DFT results

the reaction N2H4* → 2 NH2* on Mo(321) precovered with 1.2 PhEt per nm², 1.67 nm² cell, PhEt: ethylbenzene / RPBE//rev-vdW-DF2 (remark: any barrier to entering the layer is left out) / energy of the transition state relative to the gas-phase reactant -0.70 eV